Calculations on Ge4Si3C [#160] ((11-20) in-plane biaxial strain of +3%, no out-of-plane cell relaxation) with DFT-r2SCAN yield a DOS within ~0.2 eV of E_F of 0.056 states/eV per atom, an energy difference ΔE with respect to the unstrained lattice of 22.79 meV/atom and a direction-averaged in-plane stress σ_ip (positive for tension) of 6.072 GPa.
Calculations on NiPd3InSb [P3m1] with AM05 yield a DOS within ~0.2 eV of E_F of 0.582 states/eV per atom.
Calculations on CoB [Pnma] with PBEsol+DMFT yield a largest local d moment surviving at long times in the paramagnet of 0.058 μ_B, a largest instantaneous d-electron local moment of 1.403 μ_B and a quasiparticle mass enhancement 1/Z of 1.283.
With EAM (force field), we obtain for Al4Ni3Ag [#115] (uniaxial [001] strain of +1.6%) an energy difference ΔE with respect to the unstrained lattice of 0.747 meV/atom and a uniaxial normal stress (compression negative) of 1.035 GPa.